Calculations on Ti on In's site next to Zn on In's site in bixbyite In2O3 (Ia-3) (charge +1, spin 1/2, on the In site with 6 O at a mean 2.19 Å and the In site with 6 O at a mean 2.19 Å, about C1 symmetry, nucleus: In with 6 O at 2.12 to 2.29 Å, 4.79 Å from the atom with the most spin) with HSE06 (remark: a lower, rearranged state exists) yield a quadrupole coupling eQVzz/h of ¹¹⁵In of -117 MHz, a field-gradient asymmetry η of 0.61, a net spin on the atom (in its Voronoi cell) of 0.000 electrons, a net s spin on the atom (in its PAW sphere) of -0.002 electrons and a net d spin on the atom (in its PAW sphere) of 0.002 electrons.